gas-phase reaction Al(nPr)3 → AlH(nPr)2 + propene | r2SCAN-D4//PBE0-D3(BJ) (remark: the same calculation in ωB97M-V missed its lab check; the saddle lies below the separated products) | activation enthalpy at 298 K (one step) 97.9 kJ/mol
N on Se's site in free-standing monolayer WSe2 (2H) under 4% biaxial tension | dielectric-dependent range-separated hybrid r2SCAN (remark: such values missed their lab check) | transition level above valence band (+1/0) 0.29 eV | transition level below conduction band (+1/0) 1.66 eV | transition level relative to the vacuum level (+1/0) -5.55 eV | transition level above valence band (0/-1) 1.16 eV | transition level below conduction band (0/-1) 0.79 eV | transition level relative to the vacuum level (0/-1) -4.69 eV
monoclinic hafnium oxide, Sr–Si complex (Sr_Hf–Si_Hf), charge -2, C1 symmetry, local vibrational mode: the 3rd highest of 3 | r2SCAN (remark: its lab check passed, but had no case like this; may lie within the host's longitudinal optical band) | harmonic wavenumber 839 cm-1 | harmonic wavenumber (³⁰Si in place of ²⁸Si at the defect's Si) 832 cm-1
cubic rhodium (Rh) (Fm-3m, cubic), substitutional Sc on the Rh site at the 1/2⟨110⟩ edge dislocation, Burgers vector 1/2⟨110⟩, line along ⟨112⟩, glide plane (111), one defect per 9.3 Å of line | PBEsol | distance from Sc to its nearest atom (at the core) 2.6 Å | Löwdin charge of Sc (at the core) 0.34 e | distance of its best site from the core's centre 3.0 Å | excess Voronoi volume of its best site in the clean core 6.7 %
bare a-InGaZnO4 surface, surface In atom (bonded to 4 O, and to Cl of the adsorbate; 1.2 Å below the adsorbate-free surface's top heavy atom) beside intact adsorbed TiCl4, coverage 0.86 per nm² | PBEsol ΔSCF on r2SCAN+rVV10 geometries (remark: its lab check passed, but had no case like this; one small patch, and a learned potential made the glass; its calibration, in a metal, may not carry over) | core-level In 3d5/2 binding energy (from the vacuum level of the adsorbate-free surface, calibrated to one measured line) 450.53 eV
gas-phase reaction SiEt4 + NH3 → SiEt3(NH2) + C2H6 | PBE0-D3(BJ) (remark: not checked against measurements; the barrier from the reactants' complex may be much higher) | activation enthalpy at 298 K (one step, from separated reactants) 213.5 kJ/mol | activation entropy at 298 K and 1 bar (one step, from separated reactants) -146 J/(mol K)
an isolated pair of neutral Tc and Ta atoms, lowest electronic state found, spin-unrestricted | scalar-relativistic Hartree-Fock (remark: unlike r2SCAN's) | net number of unpaired spins (0.4 Å apart) 4
reaction of adsorbed cyclo[C(CH2CH)CH(O)CHCHCHCH] with adsorbed O to adsorbed cyclo[C(CHCH)CH(O)CHCHCHCH] and OH on Ru(10-11) | r2SCAN+rVV10//rev-vdW-DF2 (remark: the same calculation in rev-vdW-DF2 missed its lab check) | activation barrier from the separately adsorbed reactants 1.41 eV
Ga atom inserted into amorphous Si3N4, charge 0, mean over cells' lowest sites | r2SCAN (remark: not checked against measurements; a learned potential made the glass; the guest binds to a flaw of the glass in some cells; charge or spin leaves the guest in some cells) | solution energy (against bulk Ga) 1.59 eV | solution energy (against a free Ga atom) -1.25 eV
CoSi (P213), Mn on Co's site | r2SCAN + defect scattering theory (remark: not checked against measurements; only the initial slope, as a whole at.% may add far less; it's magnetic in only some functionals) | residual resistivity in the dilute limit 319 μΩ cm per at.%
amorphous 3:2:1 indium-gallium-zinc oxide, In atom (bonded to 6 O at 2.05 to 2.39 Å), defect-free, quenched sample 1 | HSE06 on r2SCAN geometries (remark: such values missed their lab check, which had only other elements; a learned potential made the glass) | quadrupole coupling C_Q of ¹¹⁵In -232 MHz
dissociation of adsorbed SiF2I into adsorbed SiFI and adsorbed F on the Ru/Si-terminated (110) surface of CsCl-type RuSi | optB88-vdW//rev-vdW-DF2 (remark: the same calculation in rev-vdW-DF2 missed its lab check) | activation barrier from the adsorbed reactant 1.14 eV